First-principles data

Compound, System, Theory, Remark, Most negative segregation energy from an interstitial site in bulk TiN (negative if segregation is favoured) [eV]
interstitial F at the Σ5 (310)[001] symmetric tilt grain boundary in rock-salt TiN, one solute per 0.57 nm² of boundary area, PBEsol, not checked against measurements, -5.22